Computed values

Crystal	Space group	Functional	Remark	Electron band mass [m_0]
trigonal GaB₂NP₂	P3m1	rSCAN	-	0.24
monoclinic BiPTe₂S	P2/m	r2SCAN+D3(BJ)	doubtful: the gap is so narrow that the bands may be inverted	0.11
tetragonal KTlH₂Br₄	I422	vdW-DF2	doubtful	0.48
rhombohedral KTlPb₂Cl₆	R3	mBJ	-	1.13
cubic CuInAl₄O₈	F-43m	r²SCAN	doubtful: the gap is so narrow that the bands may be inverted	0.35
hexagonal InGaScP₃	P6₃mc	PBEsol	doubtful	0.51
monoclinic Na₂SrI₄	C2/m	HSE06	-	0.29
NaLiBe2Sb2	P-3m1	PBEsol	-	0.35
Sc3AsS2Se4	Cm	HSE06+D3(BJ)	-	0.61
orthorhombic Sr₃CaS₃O	Amm2	PBEsol	-	0.52
trigonal SrCa₂As₂	P-3m1	PBEsol	-	0.66
rhombohedral Cs₂AuH	R-3m	WC	doubtful	0.32